DFT results

PBEsol run on Al (space group Fm-3m), Lomer edge dislocation, Burgers vector 1/2⟨110⟩, line along ⟨110⟩, glide plane (001), core structure: spread on (001), dipole array with cores 42 Å apart (remark: not checked against measurements; the shear moduli aren't converged) finished: dislocation core energy per unit length (core radius rc = b) = 0.232 eV/Å